DFT results

compound  method  remark  result
single Cu adatom on the Cu_0.75In_0.25 surface alloy on Cu(111) (alloyed in the top layer only)  transition-state theory on PBEsol with r²SCAN+rVV10's prefactor  not checked against measurements; the added element's arrangement is assumed  single-path hopping rate in the most favorable direction at 25 °C 13000 s⁻¹; single-path hopping rate in the most favorable direction at 100 °C 630000 s⁻¹; single-path hopping rate in the most favorable direction at 250 °C 5.2e+07 s⁻¹; single-path hopping rate in the most favorable direction at 400 °C 5.9e+08 s⁻¹
single Mo atom adsorbed on monolayer WS2  transition-state theory on PBEsol with r²SCAN+rVV10's prefactor  the same calculation in r2SCAN+rVV10 missed its lab check on barriers; assumes that the spin changes freely along the path; functionals disagree on its spin  single-path hopping rate in the most favorable direction at 25 °C 44 s⁻¹; single-path hopping rate in the most favorable direction at 100 °C 6100 s⁻¹; single-path hopping rate in the most favorable direction at 250 °C 1.7e+06 s⁻¹; single-path hopping rate in the most favorable direction at 400 °C 3.8e+07 s⁻¹
Ag/Pd(111) (single adatom)  transition-state theory on r²SCAN+rVV10 with PBEsol's prefactor  this method missed its lab check on barriers; the slab's magnetism may be an artefact  single-path hopping rate in the most favorable direction at 25 °C 4.9e+10 s⁻¹
F adatom on bare GaN(10-10)  transition-state theory on rev-vdW-DF2  the same calculation in r2SCAN+rVV10 missed its lab check on barriers; the prefactor is assumed, and may be tenfold off  single-path hopping rate in the most favorable direction at 25 °C 2.8e+06 s⁻¹; single-path hopping rate in the most favorable direction at 100 °C 6.7e+07 s⁻¹; single-path hopping rate in the most favorable direction at 250 °C 2.7e+09 s⁻¹; single-path hopping rate in the most favorable direction at 400 °C 2.2e+10 s⁻¹
a single Cl adatom on Ru(0001)  transition-state theory on r²SCAN+rVV10  this method missed its lab check on barriers; the program warned about an electronic state  single-path hopping rate in the most favorable direction at 25 °C 1e+09 s⁻¹; single-path hopping rate in the most favorable direction at 100 °C 5.2e+09 s⁻¹; single-path hopping rate in the most favorable direction at 250 °C 3.4e+10 s⁻¹; single-path hopping rate in the most favorable direction at 400 °C 9.6e+10 s⁻¹
Cr/Mo(110) (single adatom)  transition-state theory on RPBE with r²SCAN+rVV10's prefactor  the same calculation in r2SCAN+rVV10 missed its lab check on barriers; functionals disagree on its spin  single-path hopping rate in the most favorable direction at 25 °C 8.6e+06 s⁻¹; single-path hopping rate in the most favorable direction at 100 °C 1.1e+08 s⁻¹; single-path hopping rate in the most favorable direction at 250 °C 1.9e+09 s⁻¹; single-path hopping rate in the most favorable direction at 400 °C 9.4e+09 s⁻¹
single adatom of Co on Ta(110) with one quarter of its top-layer sites taken by In  transition-state theory on RPBE with r²SCAN+rVV10's prefactor  not checked against measurements; functionals disagree on its spin; the added element's arrangement is assumed  single-path hopping rate in the most favorable direction at 25 °C 1.2e-09 s⁻¹; single-path hopping rate in the most favorable direction at 100 °C 2.5e-05 s⁻¹; single-path hopping rate in the most favorable direction at 250 °C 2.1 s⁻¹; single-path hopping rate in the most favorable direction at 400 °C 1100 s⁻¹
a single Ru adatom on bare GaAs(110)  transition-state theory on r²SCAN+rVV10  this method missed its lab check on barriers; it lies within the top layers, so is no ordinary adatom; functionals disagree on its spin  single-path hopping rate in the most favorable direction at 25 °C 0.0017 s⁻¹; single-path hopping rate in the most favorable direction at 100 °C 1.9 s⁻¹; single-path hopping rate in the most favorable direction at 250 °C 5500 s⁻¹; single-path hopping rate in the most favorable direction at 400 °C 460000 s⁻¹
a single Si adatom on Ti(0001)  transition-state theory on PBEsol  the same calculation in r2SCAN+rVV10 missed its lab check on barriers; the search for paths was incomplete; a saddle lies slightly off the traced path; the program warned about an electronic state  single-path hopping rate in the most favorable direction at 25 °C 2.2e+11 s⁻¹
Ag adatom on Ag(111), ε_biax = −1.5%  transition-state theory on PBEsol with r²SCAN+rVV10's prefactor  not checked against measurements; only a scale, as the barrier is under 3 kT  single-path hopping rate in the most favorable direction at 25 °C 1.2e+11 s⁻¹; single-path hopping rate in the most favorable direction at 100 °C 2e+11 s⁻¹; single-path hopping rate in the most favorable direction at 250 °C 3.4e+11 s⁻¹; single-path hopping rate in the most favorable direction at 400 °C 4.6e+11 s⁻¹
isolated H adatom on clean β-Mo2N(001)  transition-state theory on rev-vdW-DF2  the same calculation in r2SCAN+rVV10 missed its lab check on barriers  single-path hopping rate in the most favorable direction at 25 °C 4.9e+07 s⁻¹; single-path hopping rate in the most favorable direction at 100 °C 6.5e+08 s⁻¹; single-path hopping rate in the most favorable direction at 250 °C 1.3e+10 s⁻¹; single-path hopping rate in the most favorable direction at 400 °C 6.5e+10 s⁻¹
a single Mn adatom on θ-TaN(0001), with a full layer of NH in the places of the next N  transition-state theory on RPBE with rev-vdW-DF2's prefactor  the same calculation in r2SCAN+rVV10 missed its lab check on barriers; an idealized termination  single-path hopping rate in the most favorable direction at 25 °C 13 s⁻¹; single-path hopping rate in the most favorable direction at 100 °C 3000 s⁻¹; single-path hopping rate in the most favorable direction at 250 °C 1.5e+06 s⁻¹; single-path hopping rate in the most favorable direction at 400 °C 4.6e+07 s⁻¹
O/Ir(111) (single adatom)  transition-state theory on PBEsol with r²SCAN+rVV10's prefactor  the same calculation in r2SCAN+rVV10 missed its lab check on barriers  single-path hopping rate in the most favorable direction at 25 °C 7700 s⁻¹; single-path hopping rate in the most favorable direction at 100 °C 520000 s⁻¹; single-path hopping rate in the most favorable direction at 250 °C 6.3e+07 s⁻¹; single-path hopping rate in the most favorable direction at 400 °C 9e+08 s⁻¹
a single W adatom on W(110) with Ta in a quarter of its top layer  transition-state theory on r²SCAN+rVV10  not checked against measurements; the added element's arrangement is assumed  single-path hopping rate in the most favorable direction at 25 °C 1.3e-15 s⁻¹; single-path hopping rate in the most favorable direction at 100 °C 3.9e-10 s⁻¹; single-path hopping rate in the most favorable direction at 250 °C 0.00067 s⁻¹; single-path hopping rate in the most favorable direction at 400 °C 1.9 s⁻¹
a single Pt adatom on bare TiN(100)  transition-state theory on RPBE with r²SCAN+rVV10's prefactor  the same calculation in r2SCAN+rVV10 missed its lab check on barriers; the program warned about an electronic state  single-path hopping rate in the most favorable direction at 25 °C 4.1e+09 s⁻¹; single-path hopping rate in the most favorable direction at 100 °C 1.3e+10 s⁻¹; single-path hopping rate in the most favorable direction at 250 °C 4.6e+10 s⁻¹
single Ru adatom on a 1-ML pseudomorphic Ru film on Rh(111)  transition-state theory on PBEsol  not checked against measurements; functionals disagree on its spin; the added element's arrangement is assumed  single-path hopping rate in the most favorable direction at 25 °C 12000 s⁻¹; single-path hopping rate in the most favorable direction at 100 °C 570000 s⁻¹; single-path hopping rate in the most favorable direction at 250 °C 4.9e+07 s⁻¹; single-path hopping rate in the most favorable direction at 400 °C 5.8e+08 s⁻¹
single Co adatom on the Co_0.75Si_0.25 surface alloy on Co(0001) (alloyed in the top layer only)  transition-state theory on RPBE  not checked against measurements; the added element's arrangement is assumed; only a scale, as the barrier is under 3 kT  single-path hopping rate in the most favorable direction at 250 °C 1.8e+11 s⁻¹; single-path hopping rate in the most favorable direction at 400 °C 3.4e+11 s⁻¹
Pt/W2N(001) (single adatom, clean surface, tetragonal β-Mo2N structure type)  transition-state theory on RPBE with rev-vdW-DF2's prefactor  the same calculation in r2SCAN+rVV10 missed its lab check on barriers; the surface is metastable, as it has a lower form  single-path hopping rate in the most favorable direction at 25 °C 2.3e-13 s⁻¹; single-path hopping rate in the most favorable direction at 100 °C 2.5e-08 s⁻¹; single-path hopping rate in the most favorable direction at 250 °C 0.013 s⁻¹; single-path hopping rate in the most favorable direction at 400 °C 20 s⁻¹
Co adatom on bare TiC(100)  transition-state theory on r²SCAN+rVV10  this method missed its lab check on barriers; only a scale, as the barrier is under 3 kT  single-path hopping rate in the most favorable direction at 250 °C 3.3e+11 s⁻¹; single-path hopping rate in the most favorable direction at 400 °C 6e+11 s⁻¹
single Al adatom on monolayer MoS2 under 1.5% of biaxial tension  transition-state theory on PBEsol with r²SCAN+rVV10's prefactor  the same calculation in r2SCAN+rVV10 missed its lab check on barriers  single-path hopping rate in the most favorable direction at 25 °C 1.3e+08 s⁻¹; single-path hopping rate in the most favorable direction at 100 °C 1.1e+09 s⁻¹; single-path hopping rate in the most favorable direction at 250 °C 1.2e+10 s⁻¹; single-path hopping rate in the most favorable direction at 400 °C 4.3e+10 s⁻¹
isolated Ge atom on H–Si(111) with one H bonded to every outermost Si atom  transition-state theory on r²SCAN+rVV10  this method missed its lab check on barriers; it has partly or wholly broken a bond of the surface; the prefactor is assumed, and may be tenfold off  single-path hopping rate in the most favorable direction at 25 °C 7.2e-06 s⁻¹; single-path hopping rate in the most favorable direction at 100 °C 0.036 s⁻¹; single-path hopping rate in the most favorable direction at 250 °C 660 s⁻¹; single-path hopping rate in the most favorable direction at 400 °C 160000 s⁻¹
isolated Au adatom on the clean (010) surface of NiSi (space group Pnma, shortest axis b)  transition-state theory on r²SCAN+rVV10  this method missed its lab check on barriers; the thin slab distorts; the surface is metastable, as it has a lower form; only a scale, as the barrier is under 3 kT  single-path hopping rate in the most favorable direction at 400 °C 1e+11 s⁻¹
a single Hf adatom on Hf(0001)  transition-state theory on PBEsol  the same calculation in r2SCAN+rVV10 missed its lab check on barriers; only a scale, as the barrier is under 3 kT  single-path hopping rate in the most favorable direction at 25 °C 1.2e+11 s⁻¹; single-path hopping rate in the most favorable direction at 100 °C 1.8e+11 s⁻¹; single-path hopping rate in the most favorable direction at 250 °C 3e+11 s⁻¹; single-path hopping rate in the most favorable direction at 400 °C 4e+11 s⁻¹
single Cu atom adsorbed on monolayer MoSe2  transition-state theory on PBEsol with r²SCAN+rVV10's prefactor  the same calculation in r2SCAN+rVV10 missed its lab check on barriers  single-path hopping rate in the most favorable direction at 25 °C 1.7e+07 s⁻¹; single-path hopping rate in the most favorable direction at 100 °C 2.1e+08 s⁻¹; single-path hopping rate in the most favorable direction at 250 °C 3.8e+09 s⁻¹; single-path hopping rate in the most favorable direction at 400 °C 1.9e+10 s⁻¹